Calculated properties

crystal, system, method, remark, "ΔEB(Ga 1s, initial state) with respect to the pristine-film Ga average [eV]", defect-induced initial-state shift in the Ga 1s binding energy of the same atom [eV]
amorphous Ga-Zn oxide (Ga:Zn = 1:1), "Ga atom (bonded to 5 O; 2.45 Å from the defect) at an O vacancy holding two H (charge +2; as one H on metal and a hydroxyl; the missing O was bonded to 2 Ga and 1 Zn; nearest metals Ga at 1.7 Å, Ga at 1.9 Å, Zn at 2.3 Å, Zn at 2.7 Å and Ga at 3.4 Å)", r²SCAN, "not checked against measurements; a learned potential made the glass; without the cell's charged background, about 0.2 eV higher per unit of positive charge; with the core hole its sign may differ", 0.13, 0.42
amorphous In-Ga-Zn oxide (In:Ga:Zn = 3:2:1), "Ga atom (with a share of the trapped electrons; neighbours O at 1.90, 1.92 and 1.98 Å; nearest metal In at 2.69 Å; 2.34 Å from the defect) at interstitial H (charge -1; as a hydroxyl; nearest metals Ga at 2.3 Å, In at 2.5 Å, Ga at 2.5 Å, In at 2.6 Å and In at 2.9 Å)", r²SCAN, "not checked against measurements; a learned potential made the glass; metals trap two of the electrons, and in HSE06 such forms are almost never as stable as charge +1; includes a lasting rearrangement of the glass; without the cell's charged background, about 0.2 eV higher per unit of positive charge; with the core hole its sign may differ", 0.08, 0.54
amorphous oxide of In and Ga in the atomic ratio 1:5, "Ga atom (neighbours O at 1.84, 1.85, 1.86 and 1.88 Å; nearest metal Ga at 3.16 Å; 2.27 Å from the defect) at an O vacancy (charge +2; the missing O was bonded to 1 In and 2 Ga; nearest metals Ga at 1.9 Å, In at 2.2 Å, Ga at 2.3 Å, Ga at 3.2 Å and Ga at 3.3 Å)", r²SCAN, "not checked against measurements; a learned potential made the glass; without the cell's charged background, about 0.2 eV higher per unit of positive charge; with the core hole its sign may differ", 0.58, 0.44
melt-quenched amorphous InGaZnO4 (quench rate 3 K/ps), "Ga atom (bonded to 5 O; 3.75 Å from the defect) at an O vacancy with one H 2.2 Å away (charge -1; as H on metal; the missing O was bonded to 2 Ga and 1 Zn; the metals nearest to the vacant site are Ga at 1.6 Å, Ga at 1.6 Å, Zn at 2.1 Å, Ga at 3.2 Å and Zn at 3.4 Å)", r²SCAN, "not checked against measurements; a learned potential made the glass; metals trap two of the electrons, and in HSE06 such forms are almost never as stable as charge +1; without the cell's charged background, about 0.2 eV higher per unit of positive charge; with the core hole its sign may differ", -0.37, -0.32
amorphous oxide of Ga and Zn in the atomic ratio 1:2, "Ga atom (bonded to 4 O; 2.37 Å from the defect) at interstitial H (charge -1; as a hydroxyl; nearest metals Ga at 2.4 Å, Zn at 2.4 Å, Zn at 2.5 Å, Zn at 2.6 Å and Zn at 2.7 Å)", r²SCAN, "not checked against measurements; a learned potential made the glass; metals trap two of the electrons, and in HSE06 such forms are almost never as stable as charge +1; without the cell's charged background, about 0.2 eV higher per unit of positive charge; with the core hole its sign may differ", -0.20, 0.56
amorphous oxide of Ga and Zn in the atomic ratio 2:1, "Ga atom (bonded to 4 O; 3.51 Å from the defect) at an O vacancy holding one H (charge -1; as H on metal; the missing O was bonded to 3 Ga; nearest metals Ga at 1.5 Å, Ga at 2.0 Å, Zn at 2.7 Å, Ga at 2.8 Å and Zn at 3.4 Å)", r²SCAN, "not checked against measurements; a learned potential made the glass; metals trap two of the electrons; without the cell's charged background, about 0.2 eV higher per unit of positive charge; with the core hole its sign may differ", 0.18, 0.09
amorphous oxide of In and Ga in the atomic ratio 1:2, "Ga atom (bonded to 5 O; 3.81 Å from the defect) at interstitial H (charge -1; as a hydroxyl; nearest metals Ga at 2.4 Å, Ga at 2.6 Å, In at 2.7 Å, Ga at 2.9 Å and In at 2.9 Å)", r²SCAN, "not checked against measurements; a learned potential made the glass; metals trap two of the electrons, and in HSE06 such forms are almost never as stable as charge +1; includes a lasting rearrangement of the glass; without the cell's charged background, about 0.2 eV higher per unit of positive charge; with the core hole its sign may differ", -0.14, 0.13
a-In–Ga–Zn–O with cation ratio In:Ga:Zn = 1:4:1, "Ga atom (bonded to 4 O; 3.80 Å from the defect) at interstitial H (charge -1; as H on metal; nearest metals Ga at 1.7 Å, Zn at 1.9 Å, Ga at 2.5 Å, Ga at 2.6 Å and Ga at 3.2 Å)", r²SCAN, "not checked against measurements; a learned potential made the glass; usually not the lowest form at this charge; without the cell's charged background, about 0.2 eV higher per unit of positive charge; with the core hole its sign may differ", -0.14, -0.03
Ga2O3 (amorphous), "Ga atom (bonded to 4 O; to 5 O without the defect; 2.46 Å from the defect) at an O vacancy (charge +2; the missing O was bonded to 3 Ga; nearest metals Ga at 1.8 Å, Ga at 2.5 Å, Ga at 2.5 Å, Ga at 2.5 Å and Ga at 3.1 Å)", r²SCAN, "not checked against measurements; a learned potential made the glass; includes a lasting rearrangement of the glass; without the cell's charged background, about 0.2 eV higher per unit of positive charge; with the core hole its sign may differ", 0.30, 0.53
amorphous oxide of Ga and Zn in the atomic ratio 5:1, "Ga atom (bonded to 4 O; to 5 O without the defect; 2.42 Å from the defect) at an O vacancy (charge +2; the missing O was bonded to 3 Ga and 1 Zn; nearest metals Zn at 2.3 Å, Ga at 2.4 Å, Ga at 2.5 Å, Ga at 2.6 Å and Ga at 3.2 Å)", r²SCAN, "not checked against measurements; a learned potential made the glass; includes a lasting rearrangement of the glass; without the cell's charged background, about 0.2 eV higher per unit of positive charge; with the core hole its sign may differ", 0.74, 0.22
amorphous oxide of In and Ga in the atomic ratio 1:1, "Ga atom (bonded to 4 O; 2.51 Å from the defect) at an O vacancy (charge +2; the missing O was bonded to 3 In and 1 Ga; nearest metals In at 2.4 Å, In at 2.4 Å, Ga at 2.5 Å, In at 2.6 Å and Ga at 3.1 Å)", r²SCAN, "not checked against measurements; a learned potential made the glass; includes a lasting rearrangement of the glass; without the cell's charged background, about 0.2 eV higher per unit of positive charge; with the core hole its sign may differ", 0.11, 0.01